Computed values

Cu5Ni in Cm by r²SCAN → volume 11.2 A^3/atom
SrGe2As2 in P42mc by r²SCAN+rVV10 → volume 25.0 A^3/atom
AlGa5La12 in Immm by r²SCAN → aluminum electric field gradient (Vzz) -1.05 ×10²¹ V/m², quadrupole asymmetry parameter for aluminum 0.90, size of the Al NMR quadrupolar coupling CQ 3.72 MHz, highest NQR transition frequency for Al 0.998 MHz
Au3Cu2La3 in Cmcm by r²SCAN → avg. Bader vol. (La) 23.1 Å^3, avg. Bader vol. (Cu) 17.8 Å^3, avg. Bader vol. (Au) 28.2 Å^3
PtIrZrMg in I-4m2 by r²SCAN (remark: metallic, and in good metals electrons carry most of the heat) → ratio of bulk modulus to shear modulus 2.33, longitudinal sound velocity 4.75 km/s, vt 2.48 km/s, mean sound speed 2.77 km/s, θ_Debye 323 K, κL,min 0.83 W/m-K
PtRh2Y in R-3m by r²SCAN → elastic constant C11 297 GPa, elastic constant C12 147 GPa, elastic constant C13 114 GPa, elastic constant C33 328 GPa, elastic constant C44 65.4 GPa, elastic constant C14 18.8 GPa
Ni9Mg2Ba in R-3m by r²SCAN → μ0M 0.27 T, spin polarization ratio at the Fermi level -48 %
UNiBaSe3 in Cmcm by r²SCAN+rVV10 → site-projected magnetic moment of Ni -0.39 Bohr magnetons, site-projected magnetic moment of U 2.17 Bohr magnetons
CuPt2Mg4 in R-3m by r²SCAN → elastic constant C11 140 GPa, elastic constant C12 80.0 GPa, elastic constant C13 60.2 GPa, elastic constant C33 131 GPa, elastic constant C44 27.4 GPa, elastic constant C14 -8.8 GPa
Gd2Ir3Ge5 in Ibam by r²SCAN → avg. Bader vol. (Gd) 17.1 Å^3, avg. Bader vol. (Ir) 22.1 Å^3, avg. Bader vol. (Ge) 16.1 Å^3
UEr2Sr3As6 in C2/m by HSE06 (remark: 4f levels left out) → calculated smallest valence-to-conduction band separation at the same k-point 1.38 eV, calculated band gap with SOC 1.19 eV, calculated Eg^dir (with SOC) 1.22 eV
BaV2O4(SeO3)2·H2O in P21/c by r²SCAN → dNN(H–O) 0.97 angstrom, dNN(V–O) 1.60 angstrom, dNN(Se–O) 1.66 angstrom, dNN(Ba–O) 2.73 angstrom
K3NpO6H2 in Pccn by r²SCAN → dNN(O–H) 0.97 angstrom, dNN(Np–O) 1.90 angstrom, dNN(K–O) 2.71 angstrom
VNp2Cl8 in C2/m by r²SCAN+U+rVV10 → hole mass along the b-axis 3.0 m₀, mh* normal to the bc plane 44 m₀
YPt2Al2 in P4/nmm by r²SCAN → real part of the dielectric function at 633 nm -8.8, imaginary dielectric function ε2(633 nm) 14
Fe7GaN2 in Fm-3m by r²SCAN → DOS(EF) 0.62 per eV per atom
MoRb2I5Br in Fmm2 by HSE06 → calculated band gap Eg 0.17 eV
OsAg3Cl2F6 in C2/m by r²SCAN → formation energy per atom -1.45 eV atom⁻¹
C12H16Cl2N4O5 in P-1 by r²SCAN+rVV10 shifted to the HSE06 gap → refractive index extrapolated to infinite wavelength 1.77, electronic dielectric constant 3.15, refractive index at 589 nm 1.83, optical anisotropy Δn in the long-wavelength limit 0.420, birefringence value (Δn) at λ = 589 nm 0.482, Abbe's number 17
Sr5Ag4Zn in P4/mmm by r²SCAN → Ag 4d orbital occupancy per atom 9.9, Ag 4d-band center vs. EF (occupied states) -4.93 eV, Zn 3d orbital occupancy per atom 10, Zn 3d-band center vs. EF (occupied states) -7.18 eV
C11H16N2O4S in P21 by r²SCAN+rVV10 shifted to the HSE06 gap → refractive index extrapolated to infinite wavelength 1.71, electronic dielectric constant 2.93, refractive index at 589 nm 1.76, optical anisotropy Δn in the long-wavelength limit 0.085, birefringence value (Δn) at λ = 589 nm 0.099, Abbe's number 21
Co2La2Si in C2/c by r²SCAN → CIE 1976 lightness 81, color coordinate a* -1, CIELAB b* (+ yellow, − blue) 2, chroma (C*ab) 3
Rh2Co3La8 in C2/m by r²SCAN → average net Bader charge per La atom 1.00 e, average net Bader charge per Co atom -1.49 e, average net Bader charge per Rh atom -1.78 e
Cs4AsF in C2/c by r²SCAN+rVV10 → effective mass of holes at 17° to the a-axis 2.4 m₀, mh* (17° from c*) 2.7 m₀, hole mass along the b-axis 9.2 m₀
Nd2WO6 in P212121 by r²SCAN (remark: 4f levels left out) → energy above the hull (EAH) 0.0 meV atom⁻¹, theoretical density 7.36 g/cc, formation energy per atom including spin-orbit coupling -3.203 eV atom⁻¹ [expt.: Nd2WO6 (C2/c): formation enthalpy = -3.26 eV/atom; Nd2WO6 (monoclinic, scheelite-related, C2/c): density = 7.55 g/cm³ (single crystal, X-ray density, X-ray diffraction)]
BiLa3 in Pm-3m by r²SCAN+rVV10 → calculated band gap with SOC 0.00 eV
Na2TlSbBr6 in R3 by r²SCAN+rVV10 shifted to the HSE06 gap → direct-transition absorption onset at α = 1 × 10⁴ cm⁻¹ 3.30 eV, calculated absorption onset energy minus bandgap 0.07 eV, direct-transition absorption onset at α = 10 × 10⁴ cm⁻¹ 3.54 eV, direct absorption coefficient at 589 nm 0.00 per μm, ideal PCE at 0.5 μm absorber thickness (direct transitions only) 2.2 %
Ni4MgNa4O10 in P1 by HSE06 → calculated band gap Eg 1.89 eV
Ba2Pt4AgIn3 in P-4m2 by r²SCAN → Fermi-level density of states g(EF) in the presence of SOC 0.48 per eV per atom
MgTb2Ge2 in P4/mbm by r²SCAN → volume 22.4 A^3/atom
Cu5CaP2 in Immm by r²SCAN → unscreened Drude ħω_p 4.74 eV, unscreened plasma energy (minimum over polarisation directions) 4.52 eV, lowest plasmon energy 16.04 eV, opaque-surface solar absorptance α_sol 49 %, T_lum (film thickness 10 nm) 46 %, bandwidth of hyperbolic dispersion 0.00 eV
In11Ba28 in Imm2 by r²SCAN → formation energy per atom -0.40 eV atom⁻¹